First-principles data

Compound  Symmetry  Case  Functional  Remark  Surface energy σ [J/m^2]
Li₂PbGeS₄(001) surface  I4̄2m  -  r2SCAN  -  0.5
Y₃Cu(301) surface  Pnma  -  r2SCAN  -  1.1
ordered Mg₀.₂₅Cd₀.₅Zn₀.₂₅Te(103) surface  I4̄  -  r²SCAN+rVV10  -  0.6
TbZn  Pm-3m  (110) surface  PBEsol  -  1.1
YI3  R-3  (0001) surface  r²SCAN+rVV10  -  0.1
CeVO3  Pnma  (010) surface  r2SCAN  -  1.4
BaTeS₃(010) surface  Pnma  -  r²SCAN+rVV10  -  0.4
Th2NiZnGe2  Pmm2  (103) surface  r2SCAN  -  1.4
Sr₃ZnSb₂O₉(101̄1) surface  P3̄m1  -  r2SCAN  -  1.1
Fe₅Ge(101̄2) surface  P3̄m1  -  r2SCAN  -  2.2
Bi₂CoFeO₆(101̄4) surface  R3  -  r2SCAN  -  1.0
Cs3NbCl8  P63mc  (10-10) surface  r²SCAN+rVV10  -  0.2
Sr2Ni8P  Amm2  (011) surface  r2SCAN  -  1.4
spinel Ni₂GeO₄(310) surface  -  -  r²SCAN+U  -  1.9
Zr3GaO  Cmcm  (010) surface  r2SCAN  -  1.6
Ag₂CdSiSe₃S(101) surface  P1  -  r2SCAN  perhaps lowered by a distortion  0.4
Li2SnSiS4  I-42m  (312) surface  r²SCAN+rVV10  -  0.5
Heusler Co₂NbAl(211) surface  Fm3̄m  -  r²SCAN+rVV10  -  3.2
CaCd3O4  Cmmm  (201) surface  r2SCAN  -  0.8
wurtzite GaN(101̄0) surface  -  -  r2SCAN  -  1.9
ordered Sr₀.₂₅Ca₀.₇₅HfO₃(010) surface  Pm  -  r2SCAN  -  1.3
TmNiSn(210) surface  Pnma  spin polarisation off  r2SCAN  -  1.3
Ni5O8  R-3m  (11-23) surface  r²SCAN+U  -  1.5
Ti₂Mn₃Si(112̄3) surface  P6₃/mmc  -  r2SCAN  -  2.3
Hf₅AgBi₃(0001) surface  P6₃/mcm  -  r2SCAN  -  1.3
Ca₂GaGeN(101̄) surface  P2₁/m  -  r2SCAN  -  0.9
Cu₁₃Ga₂(112) surface  P1̄  -  r2SCAN  -  1.4
YAu3Ga2  C2/m  (51-1) surface  r2SCAN  -  1.0
LiCaCoF₆(101̄0) surface  P3̄1c  spin polarisation off  r2SCAN  -  0.6
CoMnN₂(0001) surface  R3m  -  r2SCAN  -  1.1
La₂MgO₄(001) surface  Cmce  -  r2SCAN  -  1.1
Fe₃Al₂Ge(101̄1) surface  P6₃/mmc  -  r2SCAN  -  1.6